| formula | space group | case | method | remark | largest local magnetic moment (spin contribution) [Bohr magnetons] |
|---|---|---|---|---|---|
| NaSr3RuO6 | R-3c | point defect V_Na[0], 44 atoms/cell | PBEsol | not the ground state | 1.555 |